Computed values

crystal & space group & system & measured & functional & remark & result \\
\hline
Hf5Rh4Zn & P4/mmm & - & - & r2SCAN meta-GGA & - & lattice constant a 3.311 Å; lattice constant c 15.78 Å \\
NaGeP & #186 & (11$\bar{2}$0) surface, 7.2 Å slab & - & DFT-LDA & doubtful: it includes the strain energy of another functional's geometry & surface energy 0.9 J/m² \\
BaHfAs$_2$O$_8$ & #147 & substitutional bismuth impurity at the arsenic site (BiAs), substitution level 1/6 & - & DD-RSH-CAM & - & theoretical gap between filled and empty levels 5.684 eV \\
Fe$_6$Al$_2$GaB$_6$ & #12 & - & - & rMS-RPBEl & doubtful: it includes the strain energy of another functional's geometry & energy of mixing from Fe2AlB2 and Fe2GaB2 in the Cmmm structure -1.954 meV/atom \\
CaY$_8$ & #139 & neutral carbon in an interstitial position (C$_{i}$), supercell of 27 atoms & - & HSE06 hybrid DFT & - & density of states within about 0.4 eV of the Fermi level 1.357 states/eV per atom \\
BeCdSn2As4 & I-42m & - & - & r2SCAN meta-GGA & doubtful: the gap is so narrow that the bands may be inverted & hole mass (harmonic mean over directions) 0.078 m_e \\
Mg$_4$Au$_3$Ga & #123 & substitutional silicon impurity at the gallium site (SiGa), substitution level 1/4 & - & HSE06 hybrid DFT & doubtful: it includes the strain energy of another functional's geometry & substitution energy 0.8 eV \\
Cs$_8$Ag$_3$AuBi$_4$ & #12 & - & - & DFT (PBEsol) & doubtful & hole mass (harmonic mean over directions) 1.341 m_e \\
SrAg$_6$Zn$_6$ & #12 & neutral silver interstitial (Ag$_{i}$), 26-atom host supercell, chemical potentials taken from the elemental phases & - & rev-vdW-DF2 & doubtful: it includes the strain energy of another functional's geometry & formation energy 2.0 eV \\
Pd$_3$NiZn$_2$ & #65 & (010) surface, 12.7 Å slab & - & HSE06 hybrid DFT & - & net magnetic moment 0.2 μB per atom \\
β-TaNO & #14 & (100) surface, 4.9 Å slab & bulk TaNO (P21/c): band gap 2.5 eV (approximate value) & HSEsol & - & theoretical band gap 2.1 eV \\
BSe & P-3m1 & sheet, 3 layers & - & r2SCAN+D4 & - & hole mass (harmonic mean over directions) 4.655 m_e \\
Ti$_2$VAu & #123 & substitutional nickel impurity at the gold site (Ni$_{Au}$), substitution level 1/8 & - & DFT (PBEsol) & - & density of states within about 0.4 eV of the Fermi level 1.156 states/eV per atom \\
CsC$_2$N$_5$ & #15 & - & - & optB88-vdW & doubtful: it includes the strain energy of another functional's geometry & formation energy 0.0 eV per atom \\
CaZnGe & #194 & (11$\bar{2}$0) surface, 4.2 Å slab & - & r2SCAN meta-GGA & - & surface energy 1.0 J/m² \\
Nb$_2$Pt$_9$Au & #123 & neutral vacancy on the niobium sublattice (VNb), supercell of 24 atoms & - & r2SCAN meta-GGA & - & mean outward shift of the defect site's first shell of neighbours -0.016 Å; largest shift of a host atom 0.125 Å \\
V3W4C2N5 & P3m1 & Si substituting for C (site 1 of 2), 25% Si & - & DFT (PBEsol) & - & density of states within about 0.4 eV of the Fermi level 0.367 states/eV per atom \\
TaRh$_4$Al$_5$ & #123 & (110) surface, 4.2 Å slab & - & r2SCAN+SOC & - & work function 4.6 eV \\
RbCuFCl$_2$ & #140 & (100) surface, 10.9 Å slab & - & r2SCAN meta-GGA & - & mean distance to the nearest neighbour 2.320 Å; distance between the film's outermost nuclei 10.43 Å; shortest distance between two atoms 1.950 Å \\
NbMoSi & Pnma & (001) surface, 12.0 Å film & - & DFT (PBEsol) & - & work function 4.6 eV \\
Ba$_3$SrIr$_4$ & #6 & - & - & BEEF-vdW & - & theoretical band gap 0.0 eV \\
Ta$_3$NbO$_{10}$ & #8 & - & - & PBE0 & - & theoretical widest gap near the Fermi level 3.805 eV; theoretical gap between filled and empty levels 3.805 eV \\
Ag$_2$Te$_2$S & #12 & - & - & r2SCAN meta-GGA & - & elastic Debye temperature 131.2 K \\
ZrTi$_2$GeO$_8$ & #21 & neutral vacancy on the oxygen sublattice (VO) (next to 2 Ti and 1 Zr), supercell of 72 atoms & - & HSE06 hybrid DFT & - & theoretical widest gap near the Fermi level 3.224 eV; theoretical gap between filled and empty levels 0.954 eV \\
LiSnS$_2$ & #166 & - & - & r2SCAN meta-GGA & - & density of states within about 0.4 eV of the Fermi level 0.347 states/eV per atom \\
Sc$_5$Ga$_2$Sn & #69 & substitutional zinc impurity at the tin site (ZnSn), substitution level 1/4 & - & DFT (PBEsol) & - & density of states within about 0.4 eV of the Fermi level 1.136 states/eV per atom \\
GaAlS$_3$ & #36 & - & - & rVV10 & - & hole mass (harmonic mean over directions) 0.708 m_e; shear modulus (Hill average) 23.48 GPa; Young's modulus (Hill average) 60.05 GPa; Poisson's ratio (Hill average) 0.279 \\
La$_2$InSi$_2$ & #127 & substitutional germanium impurity at the silicon site (GeSi), substitution level 1/12 & - & DFT (PBEsol) & - & substitution energy -0.2 eV \\
InRhF$_6$ & #12 & neutral vacancy on the fluorine sublattice (VF) (site 2 of 2), supercell of 32 atoms & - & r2SCAN+D3(BJ) & - & mean outward shift of the defect site's first shell of neighbours 0.181 Å; largest shift of a host atom 0.475 Å \\
Y$_3$CuGeS$_7$ & #173 & substitutional chlorine impurity at the sulfur site (ClS) (site 2 of 3), substitution level 1/28 & - & DFT-LDA & - & net spin moment of the cell 1 μB; largest spin moment on one atom 0.380 μB \\
Nb$_4$VMn$_5$ & #123 & (110) surface, 8.5 Å slab & - & r2SCAN meta-GGA & doubtful: the cells may be in different spin or electronic states, so their differences needn't come from the stated change & surface energy 2.2 J/m² \\
BeTlCl3 & C2/m & (110) surface, 13.5 Å film & - & r2SCAN meta-GGA & - & surface energy 0.1 J/m² \\